Computed values

Sc4Pt2AuAg intermetallic (space group R-3m, no. 166) | HSE06 hybrid DFT | theoretical energy gap 0.00 eV
GeSiTa2V2 (space group P4mm, no. 99), Zr on the Ta site (next to 4 Ge and 1 Si), 1 in 8 | HSE06 hybrid DFT | DOS within ~0.4 eV of EF 0.355 states/eV per atom